Simulation summary

DFT (PBEsol) gives Hf2PdS6 (space group P-1) a density of 5.977 g cm⁻³, an average distance from each atom to its closest neighbor of 2.319 Å, a length of lattice vector a of 3.393 Å, a unit cell dimension b of 5.901 Å, a c-axis length of 9.787 Å and an average distance from Hf to its 7 nearest neighbors of 2.589 Å. HSEsol predicts that Pt2CuAl (space group Pmmm) has a Debye temperature from elastic wave velocities of 335.9 K. r2SCAN meta-GGA predicts that the (101) face of NbSiSb (space group P4/nmm) (6.6-Å-thick slab) has a WF of 4.76 eV. HSE12 gives a Ce atom occupying an Y lattice site (CeY) in 2H delafossite YCuO2 (on 1 of 8 sublattice sites) (remark: doubtful) a calculated largest eigenvalue gap in the neighborhood of the Fermi level of 2.928 eV. Measurements on undoped YCuO2 (phase not stated) find an optical gap of 3.5 eV. MS1 predicts that the neutral Pt self-interstitial (Pt_i) in Sr2Pt4Ga3As (space group C222) (30-site supercell, all Δμ = 0 relative to the elemental phases) (remark: doubtful: it includes the strain energy of another functional's geometry) has a formation enthalpy of 1.25 eV. r2SCAN meta-GGA predicts that Mo7Cr (space group R-3m) has an average DOS within approximately ±0.4 eV of the Fermi level of 0.670 states/eV per atom. DFT (PBEsol) predicts that a P atom occupying an O lattice site (PO) (site 2 of 2) in PdSO4 (space group C2/c) (on 1 of 32 sublattice sites) has a length of lattice vector a of 7.267 Å, a unit cell dimension b of 6.615 Å, a c-axis length of 7.517 Å, a ⟨dNN⟩ at the dopant site of 2.145 Å and a change in average atomic volume of 1.864 %. PBEsol+SOC predicts that Nb2CP (space group P63/mmc) has an average DOS within approximately ±0.4 eV of the Fermi level of 0.338 states/eV per atom.